Calculated properties

| crystal | space group | theory | density of states within about 0.2 eV of the Fermi level [states/eV per atom] | mean Fermi velocity [10⁵ m/s] |
|---|---|---|---|---|
| Cu2AsCl | P3m1 | r2SCAN | 0.406 | 4.636 |